Calculated properties

With r2SCAN meta-GGA, we obtain for an O atom (bonded to 1 In and 3 Zn; 3.65 Å from the defect) at interstitial H (charge +1; as a hydroxyl; nearest metals Ga at 2.5 Å, Zn at 2.7 Å, Zn at 2.7 Å, In at 2.8 Å and Zn at 2.8 Å) in amorphous InGaZnO$_{4}$ cooled from the melt at 3 K/ps (remark: not checked against measurements; a learned potential made the glass; without the cell's charged background, about 0.2 eV higher per unit of positive charge; with the core hole its sign may differ) an initial-state oxygen 1s core-electron binding energy minus its mean value in the film without defects of -0.35 eV and an O 1s BE shift (initial state only, same atom, defective minus pristine) of 0.03 eV.